First-principles data

compound; case; method; remark; result
GaN(0001) fully covered by OH and H2O in a 3:1 ratio, one per top Ga site; full inhibitor layer of butanethiol (bound by BuSH + OH* → C4H9S* + H2O), 1.05 nm² cell, 2.9 molecules per nm²; r²SCAN+rVV10; "this method missed its lab check on layers' densities and losses; another form might fill its gaps; the slab has a lower form; this layer may not form"; mean reaction energy per molecule -0.07 eV
clean TiN(100); "Si2Cl6 adsorbed on a full inhibitor layer of butanethiol (bound by BuSH → C4H9S* + ½ H2; 5.6 per nm²), less one molecule per cell,, 1.78 nm² cell, gas at 10 Pa"; transition-state theory on rev-vdW-DF2//r²SCAN+rVV10; "not checked against measurements; the reference layer relaxed to a lower form; with estimated vibrations"; log10 of the equilibrium fractional coverage by the intact molecule, ignoring reactions (400 °C) -10.8
hydroxylated (0001) surface of wurtzite ZnO with 5.6 bridging OH groups per nm²; reaction MoCl5 → MoCl3* + Cl* + Cl* (in which further bonds part too), 1.08 nm² cell, gas at 10 Pa; transition-state theory on r²SCAN+rVV10; "this method missed its lab check on sticking probabilities; a lower path may exist; includes a rearrangement of the surface; other bonds change too; the polar slab has an unscreened field"; "log10 of the net rate per site in s⁻¹, ignoring competing reactions (150 °C) 4.2; log10 of the net rate per site in s⁻¹, ignoring competing reactions (250 °C) 4.1; log10 of the net rate per site in s⁻¹, ignoring competing reactions (350 °C) 4.1; log10 of the net rate per site in s⁻¹, ignoring competing reactions (450 °C) 4.1"
amorphous Si3N4, surface groups: 4.3 NH2/nm² + 4.3 NH/nm²; "H2O adsorbed on a full inhibitor layer of butyltrihydroxysilane (bound by Si(nBu)(OH)3 + NH2* → SiC4H11O3* + NH3; 3.4 per nm²), 1.16 nm² cell, gas at 10 Pa"; transition-state theory on rev-vdW-DF2//r²SCAN+rVV10; "r2SCAN+rVV10 missed its lab check on layers' densities and losses; one patch of a glass that a learned potential made; the slab has a lower form"; log10 of the equilibrium fractional coverage by the intact molecule, ignoring reactions (250 °C) -7.9
Ru(0001) surface covered by disordered RuO2 with 3.8 OH/nm² (Ru native-oxide model); "reaction C4H9S* + H2O → BuSH + OH* at a full inhibitor layer of butanethiol (bound by BuSH + OH* → C4H9S* + H2O; 3.8 per nm²), 1.57 nm² cell"; optB88-vdW//r²SCAN+rVV10; "r2SCAN+rVV10 missed its lab check on layers' densities and losses; a higher saddle may lie on the way; a structure isn't fully relaxed; its electronic state is in doubt; one patch of a glass that a learned potential made"; "activation barrier (from the adsorbed state) 1.85 eV; transition-state energy (relative to the separated reactants) 1.08 eV"
bare Ru(0001); "TaCl5 adsorbed on a full inhibitor layer of (dimethylamino)trimethylsilane (bound by SiMe3(NMe2) → SiC5H14N* + ½ H2; 1.9 per nm²), 1.57 nm² cell"; r²SCAN+rVV10; "not checked against measurements; it binds more strongly between the inhibitors; the adsorbed precursor is ionized, so this holds only at about one per cell"; molecular adsorption energy (negative if bound) -0.85 eV
clean NiAl(110); "MoO2Cl2 adsorbed on a full inhibitor layer of aniline (bound by aniline → C6H6N* + ½ H2; 4.3 per nm²), 0.92 nm² cell, gas at 10 Pa"; transition-state theory on rev-vdW-DF2//r²SCAN+rVV10; "not checked against measurements; it binds more strongly between the inhibitors; rates may be too high at low temperature; with estimated vibrations"; log10 of the equilibrium fractional coverage by the intact molecule, ignoring reactions (400 °C) -10.8
a-WO3 (4.1 OH nm⁻²), modelling the native oxide of tungsten, bearing the surface product of O-H* + MoOCl4 → O-MoOCl3* + HCl; H2 adsorbed, 1.46 nm² cell; HSE06-D3(BJ)//r²SCAN+rVV10; "not checked against measurements; one patch of a glass that a learned potential made; the precursor's own reaction is doubtful; the reference surface relaxed to a lower form"; molecular adsorption energy (negative if bound) -0.13 eV
Si0.5Ge0.5(100):OH,H with OH on Si and H on Ge in each dimer, alternating sides along the row; reaction Ge-H* + MoO2Cl2 → Ge-MoO2Cl* + HCl, 1.22 nm² cell, gas at 10 Pa; transition-state theory on HSE06-D3(BJ)//r²SCAN+rVV10; "r2SCAN+rVV10 missed its lab check on sticking probabilities; a lower path may exist; a lower, reacted state exists; one random arrangement of the alloy; with estimated vibrations"; log10 of the rate constant of the reaction from the adsorbed state in s⁻¹ (250 °C) 2.8
AlN(0001), with NH2 on three in four of the top Al atoms and NH3 on the rest, carrying the product of N-H* + Ru(EtCp)(NC4H4) → N-Ru(EtCp)* + pyrrole; reaction Ru(EtCp)* + H2 → RuH* + EtCpH, 1.00 nm² cell; r²SCAN+rVV10; "the polar slab has an unscreened field; the precursor's own reaction is doubtful"; length of the new Ru-H bond in the product 1.59 Å
bare (110) face of tungsten; "reaction Si(OH)(OtBu)3 → Si(OH)(OtBu)2* + OtBu* (Si(OH)(OtBu)3 = tris(tert-butoxy)(hydroxy)silane) at a full inhibitor layer of (dimethylamino)trimethylsilane (bound by SiMe3(NMe2) → SiC5H14N* + ½ H2; 2.0 per nm²), 1.48 nm² cell, gas at 10 Pa"; transition-state theory on rev-vdW-DF2//r²SCAN+rVV10; "not checked against measurements; from a constrained structure, not a true saddle; the final products' energy is unknown; the inhibitors move aside, over an unknown barrier; with estimated vibrations"; "log10 of the net rate per site in s⁻¹, ignoring competing reactions (150 °C) -76.3; log10 of the net rate per site in s⁻¹, ignoring competing reactions (250 °C) -62.5; log10 of the net rate per site in s⁻¹, ignoring competing reactions (350 °C) -53.2"
bare (110) face of molybdenum; "reaction MoCl5 → MoCl4* + Cl* at a full inhibitor layer of butyltrihydroxysilane (bound by Si(nBu)(OH)3 → SiC4H11O3* + ½ H2; 5.2 per nm²), 1.54 nm² cell, gas at 10 Pa"; transition-state theory on optB88-vdW//r²SCAN+rVV10; "not checked against measurements; each molecule is taken to wait as the bound ion; from a constrained structure, not a true saddle; includes a rearrangement of the surface; other bonds change too; the adsorbed precursor is ionized, so this holds only at about one per cell; the inhibitors move aside, over an unknown barrier; the product can fall back, so it assumes a further step that takes 1 s; the reference layer relaxed to a lower form; the top may be a constrained point on the way into the layer; with estimated vibrations"; "log10 of the net rate per site in s⁻¹, ignoring competing reactions (250 °C) -23.0; log10 of the net rate per site in s⁻¹, ignoring competing reactions (400 °C) -19.7; log10 of the net rate per site in s⁻¹, ignoring competing reactions (550 °C) -18.7"